First-principles data

Crystal; Symmetry; Case; Functional; Surface energy γ [J m-2]
HfTaC2; P4/mmm; (110) surface, 4.5 Å film; DFT-PBEsol; 2.03